Computed values

LAK ΔSCF on r2SCAN geometries run on amorphous indium zinc oxide with an atomic In:Zn ratio of 2:1, O atom (neighbours In at 2.10 Å (which has 4 O), In at 2.11 Å (5 O), In at 2.17 Å (5 O); 1.89 Å from the defect) at an O vacancy (charge +2; the missing O was bonded to 2 In and 1 Zn; nearest metals In at 2.4 Å, Zn at 2.6 Å, In at 2.8 Å, In at 3.0 Å and In at 3.1 Å) (remark: not checked against measurements; a learned potential made the glass; without the cell's charged background, about 0.2 eV higher per unit of positive charge) finished: O 1s core-level shift (CLS) from the mean O binding energy in the pristine film = 0.48 eV
LAK on r2SCAN geometries run on amorphous Ga-Zn oxide (Ga:Zn = 2:1), O atom (bonded to 2 Ga and 1 Zn; 3.83 Å from the defect) at interstitial H (charge +1; as a hydroxyl; nearest metals Ga at 2.4 Å, Zn at 2.5 Å, Ga at 2.5 Å, Ga at 2.6 Å and Zn at 3.3 Å) (remark: such values missed their lab check; a learned potential made the glass) finished: oxygen-17 quadrupolar coupling C_Q = 4.99 MHz
optB88-vdW//rev-vdW-DF2 run on dissociation of adsorbed CF2 into adsorbed CF and F on Mo(110) (remark: not checked against measurements) finished: surface reaction energy ΔE, each adsorbate in its own cell = -2.40 eV
HSE06 on r2SCAN geometries run on amorphous indium gallium zinc oxide with an atomic ratio of In:Ga:Zn = 1:1:2, O atom (bonded to 1 In, 1 Ga and 2 Zn; 2.56 Å from the defect) at an O vacancy with one H 4.3 Å away (charge -1; as H on metal; the missing O was bonded to 2 In and 2 Zn; the metals nearest to the vacant site are In at 1.7 Å, Zn at 1.9 Å, Zn at 2.0 Å, Zn at 2.6 Å and Zn at 3.3 Å) (remark: such values missed their lab check; a learned potential made the glass; it may ionize in a larger cell; metals trap two of the electrons, and in HSE06 such forms are almost never as stable as charge +1; includes a lasting rearrangement of the glass) finished: oxygen-17 quadrupolar coupling C_Q = 2.27 MHz